Compound & Case & Theory & Remark & Initial-state Zn 1s core-level binding energy shift relative to the Zn average in the defect-free film [eV] & Zn 1s binding energy shift without final-state effects, relative to the same atom in the absence of the defect [eV] \\
\hline
gallium zinc oxide (amorphous, 1 Ga per 2 Zn) & Zn atom (bonded to 4 O; to 5 O without the defect; 2.71 Å from the defect) at interstitial H (charge +1; as a hydroxyl; nearest metals Ga at 2.3 Å, Zn at 2.4 Å, Ga at 2.4 Å, Ga at 2.6 Å and Zn at 2.7 Å) & DFT (r2SCAN) & not checked against measurements; a learned potential made the glass; without the cell's charged background, about 0.2 eV higher per unit of positive charge; with the core hole its sign may differ & -0.09 & 0.39 \\